Computed values

Compound & Symmetry & Functional & Result \\
\hline
Ca$_3$Ga$_3$SbSi$_2$O$_{14}$ & P321 & r²SCAN & elastic constant (C11) 162 GPa; elastic constant (C12) 85.0 GPa; elastic constant (C13) 83.1 GPa; elastic constant (C33) 234 GPa; elastic constant (C44) 33.9 GPa; elastic constant (C14) 1.0 GPa \\
PdB$_2$S$_4$O$_{16}$ & P-1 & r2SCAN and r2SCAN+rVV10 & static permittivity 4.6 \\